Simulation summary

formula	space group	method	volume [Å3/atom]
InPt<sub>7</sub>Ca<sub>2</sub>P<sub>3</sub>	#119	r²SCAN	17.1
Sc<sub>4</sub>Sr	#139	r²SCAN	29.6